DFT results

scheelite-type sodium perrhenate | r2SCAN | density ρ 5.49 g/cm^3 | decomposition energy ΔE_d (compound minus competing phases) -191 meV per atom | cohesion energy 5.31 eV atom⁻¹; vs observed: density 5.24 g/cm³
Pd2AsSe3 in P21, No. 4 | r2SCAN+rVV10 | density ρ 7.44 g/cm^3 | decomposition energy ΔE_d (compound minus competing phases) 17 meV per atom | cohesion energy 3.69 eV atom⁻¹ | DOS at the Fermi level 0.46 per eV per atom
Na2BaCu3P3 in P-6m2, No. 187 | r2SCAN+rVV10 | density ρ 4.39 g/cm^3 | decomposition energy ΔE_d (compound minus competing phases) 73 meV per atom | cohesion energy 3.56 eV atom⁻¹ | DOS at the Fermi level 0.44 per eV per atom
BaLaIn2 in Cmmm, No. 65 | PBE | density ρ 6.08 g/cm^3 | decomposition energy ΔE_d (compound minus competing phases) 12 meV per atom | cohesion energy 3.16 eV atom⁻¹ | DOS at the Fermi level 0.68 per eV per atom
Nb2CN in R-3m, No. 166 | r2SCAN | density ρ 7.94 g/cm^3 | decomposition energy ΔE_d (compound minus competing phases) 58 meV per atom | DOS at the Fermi level 0.29 per eV per atom
CeMgNi4 in F-43m | r2SCAN | density ρ 7.86 g/cm^3 | decomposition energy ΔE_d (compound minus competing phases) -40 meV per atom | cohesion energy 4.38 eV atom⁻¹ | DOS at the Fermi level 0.28 per eV per atom
SrTe3 in Cmcm, No. 63 | r2SCAN+rVV10 | density ρ 5.87 g/cm^3 | decomposition energy ΔE_d (compound minus competing phases) 168 meV per atom | cohesion energy 3.22 eV atom⁻¹ | DOS at the Fermi level 0.70 per eV per atom
NaIr3O9 in P-3m1, No. 164 | r2SCAN | density ρ 7.61 g/cm^3 | decomposition energy ΔE_d (compound minus competing phases) 260 meV per atom | cohesion energy 4.33 eV atom⁻¹ | DOS at the Fermi level 0.32 per eV per atom
Cu3P in Pm-3m | r2SCAN | density ρ 4.50 g/cm^3 | decomposition energy ΔE_d (compound minus competing phases) 355 meV per atom | cohesion energy 3.50 eV atom⁻¹; vs observed: Cu3P (Cu3As type): density 7.15 g/cm³ (298 K)
B1 cadmium selenide | r2SCAN+rVV10 | density ρ 7.03 g/cm^3 | decomposition energy ΔE_d (compound minus competing phases) 59 meV per atom | cohesion energy 2.68 eV atom⁻¹; vs observed: CdSe (P63mc): density 5.74 g/cm³ (300 K), cohesive energy 484 kJ/mol (heats of formation)
NaCl-type copper(I) bromide | r2SCAN+rVV10 | density ρ 6.34 g/cm^3 | decomposition energy ΔE_d (compound minus competing phases) 174 meV per atom | cohesion energy 2.99 eV atom⁻¹; vs observed: CuBr (F-43m): density 5.05 g/cm³, cohesive energy 557 kJ/mol (heats of formation)
ThSiTe in I4/mmm, No. 139 | r2SCAN+rVV10 | density ρ 8.08 g/cm^3 | decomposition energy ΔE_d (compound minus competing phases) 30 meV per atom | cohesion energy 5.58 eV atom⁻¹ | DOS at the Fermi level 0.20 per eV per atom; vs observed: ThSiTe (tetragonal): density 8.07 g/cm³ (powder, calculated from X-ray cell)
PdAgCd2 in Fm-3m, No. 225 | PBEsol | density ρ 10.57 g/cm^3 | DOS at the Fermi level 0.30 per eV per atom
Sr3O2(O2) in Cm | r2SCAN | density ρ 4.81 g/cm^3
Sc3PbN in Pm-3m, No. 221 | PBE | density ρ 6.53 g/cm^3 | decomposition energy ΔE_d (compound minus competing phases) -27 meV per atom | cohesion energy 5.16 eV atom⁻¹ | DOS at the Fermi level 0.68 per eV per atom
Hg3Sb2F12 in P-1, No. 2 | r2SCAN+D4 | density ρ 6.16 g/cm^3 | decomposition energy ΔE_d (compound minus competing phases) 54 meV per atom
rocksalt barium oxide | PBEsol | density ρ 6.16 g/cm^3; vs observed: density 5.992 g/cm³ (cubic, single crystal, 298 K)
Ni2FeSi in P4/mmm, No. 123 | r2SCAN | density ρ 7.73 g/cm^3 | decomposition energy ΔE_d (compound minus competing phases) 84 meV per atom | cohesion energy 4.98 eV atom⁻¹ | DOS at the Fermi level 0.35 per eV per atom
Zn2Ga5Al in Pm, No. 6 | r2SCAN+rVV10 | density ρ 5.74 g/cm^3 | cohesion energy 2.73 eV atom⁻¹ | DOS at the Fermi level 0.262 per eV per atom
K4HfTiO6 in Cm | r2SCAN | density ρ 3.95 g/cm^3 | decomposition energy ΔE_d (compound minus competing phases) 8 meV per atom | cohesion energy 5.30 eV atom⁻¹
RbKCaAuBi in P4/nmm | r2SCAN | density ρ 4.45 g/cm^3 | decomposition energy ΔE_d (compound minus competing phases) 97 meV per atom | cohesion energy 2.48 eV atom⁻¹
CaIrZnH6 in F-43m, no spin | r2SCAN | density ρ 5.94 g/cm^3 | cohesion energy 3.01 eV atom⁻¹ | DOS at the Fermi level 0.634 per eV per atom
Ca3Ni2Ge3 in Cmcm, No. 63 | r2SCAN | density ρ 4.77 g/cm^3 | decomposition energy ΔE_d (compound minus competing phases) 36 meV per atom | cohesion energy 3.99 eV atom⁻¹ | DOS at the Fermi level 0.65 per eV per atom
ScTaTcIr in Pmma | r2SCAN | density ρ 13.18 g/cm^3 | cohesion energy 7.13 eV atom⁻¹ | DOS at the Fermi level 0.241 per eV per atom
Hg3TaS2 in R3m | optB86b-vdW | density ρ 10.07 g/cm^3 | DOS at the Fermi level 0.61 per eV per atom
PdPtSn4 in P4/mmm, No. 123 | r2SCAN | density ρ 9.49 g/cm^3 | decomposition energy ΔE_d (compound minus competing phases) 3 meV per atom | cohesion energy 4.19 eV atom⁻¹ | DOS at the Fermi level 0.30 per eV per atom
CsCuF6 in R-3, No. 148 | r2SCAN+rVV10 | density ρ 4.15 g/cm^3 | decomposition energy ΔE_d (compound minus competing phases) 26 meV per atom | cohesion energy 2.96 eV atom⁻¹
KSbO2 in Pbcm | r2SCAN+rVV10 | density ρ 4.04 g/cm^3 | decomposition energy ΔE_d (compound minus competing phases) 24 meV per atom | cohesion energy 4.03 eV atom⁻¹
Co2MnSn in Fm-3m, No. 225 | PBE | density ρ 9.02 g/cm^3 | cohesion energy 4.36 eV atom⁻¹ | DOS at the Fermi level 0.34 per eV per atom
Nb3P2Te2 in R-3m, No. 166 | r2SCAN+rVV10 | density ρ 6.83 g/cm^3 | decomposition energy ΔE_d (compound minus competing phases) 183 meV per atom | cohesion energy 5.33 eV atom⁻¹ | DOS at the Fermi level 0.43 per eV per atom
KAg2TaS4 in I-42m | r2SCAN | density ρ 4.67 g/cm^3 | decomposition energy ΔE_d (compound minus competing phases) 30 meV per atom | cohesion energy 4.16 eV atom⁻¹
Na2Tl2SiO4 in I-42m | r2SCAN | density ρ 5.38 g/cm^3 | cohesion energy 4.33 eV atom⁻¹